| crystal | symmetry | theory | N_3d(EF) of Ni in states/(eV·Ni atom) | N_3d(EF) of Ti in states/(eV·Ti atom) | N_3p(EF) of Si in states/(eV·Si atom) |
|---|---|---|---|---|---|
| Ni2TiSi | P63/mmc | r2SCAN | 0.68 | 1.10 | 0.39 |